hydrolysis of the Si–O bond in the SiO2 cluster model Si(OSiH3)(OH)2-OSiH3 by H2O in aqueous solution, 6 additional explicit water molecules, pure water, associative mechanism | ωB97M-V/SMD//B3LYP-D4 (remark: this method missed its lab check) | electronic energy of the product complex relative to the separated reactants -42.4 kJ/mol
the aqueous cleavage of the Mo-O bond of MoO2(OH)-OMoO2OH (a cluster model of MoO3) by H3PO4, 2 further explicit waters, etchant at 1 mol/L, a path on which the metal first binds the new group | ωB97M-V/SMD//B3LYP-D4 (remark: this method missed its lab check; includes the metal's uptake of water; the metal may hold too few waters; forms with a further bridge, which can be much lower, were left out) | electronic energy of the product complex relative to the separated reactants -66.4 kJ/mol
Zr–O bond cleavage in Zr(OH)3-OZr(OH)3 (ZrO2 cluster model) by HF2⁻ and NH4⁺ in aqueous solution, 3 additional explicit water molecules, 1 M preassociated etchant, incoming ligand binds to the metal first | ωB97M-V/SMD//B3LYP-D4 (remark: this method missed its lab check; includes the metal's uptake of water; the metal may hold too few waters; forms with a further bridge, which can be much lower, were left out) | electronic energy of the product complex relative to the separated reactants -209.4 kJ/mol
the aqueous cleavage of the Sn-O bond of Sn(OH)3-OSn(OH)3 (a cluster model of SnO2) by OH⁻, 4 further explicit waters, etchant at 1 mol/L, hydrolysis | ωB97M-V/SMD//B3LYP-D4 (remark: this method missed its lab check; includes the metal's uptake of water; the metal may hold too few waters; forms with a further bridge, which can be much lower, were left out) | electronic energy of the product complex relative to the separated reactants -216.6 kJ/mol
Si–Ge bond cleavage in SiH2(GeH3)-GeH3 (a cluster model of SiGe) by F⁻ in aqueous solution, 1 further explicit water, etchant at 1 mol/L, associative path | ωB97M-V/SMD//B3LYP-D4 (remark: this method missed its lab check; with so few waters the separated reactants lie too high, so the etchant seems too reactive) | electronic energy of the product complex relative to the separated reactants -93.0 kJ/mol
H3O⁺-promoted acid hydrolysis of the B–O bond of the B(OH)2–OSi(OH)3 cluster in water (model of borosilicate glass), 4 additional explicit H₂O, etchant at 1 mol L⁻¹, associative reaction path | ωB97M-V/SMD//B3LYP-D4 (remark: this method missed its lab check; probably too high, as the hydronium must stay beside the bond) | electronic energy of the product complex relative to the separated reactants -42.4 kJ/mol
aqueous cleavage of the Si-Si bond of SiH(OH)-SiH2 in the ring SiH(OH)(SiH2)5 (a cluster model of amorphous silicon) by HF2⁻, 3 additional explicit H₂O, etchant at 1 mol L⁻¹, associative reaction path | ωB97M-V/SMD//B3LYP-D4 (remark: this method missed its lab check) | electronic energy of the product complex relative to the separated reactants -160.8 kJ/mol
H3PO4-aided aqueous hydrolysis of Si-O in Si(CH2CH2CF3)(OH)2-OSiH3, a cluster model of a low-κ film or a silane monolayer, 3 additional explicit H₂O, etchant at 1 mol L⁻¹, associative reaction path | ωB97M-V/SMD//B3LYP-D4 (remark: this method missed its lab check) | electronic energy of the product complex relative to the separated reactants -25.4 kJ/mol
attack of aqueous F⁻, accompanied by NH4⁺, that breaks the Si–Si bond of the Si cluster model SiH(SiH3)(OH)-SiH3, 3 additional explicit water molecules, 1 M preassociated etchant, associative pathway | ωB97M-V/SMD//B3LYP-D4 (remark: this method missed its lab check) | electronic energy of the product complex relative to the separated reactants -119.9 kJ/mol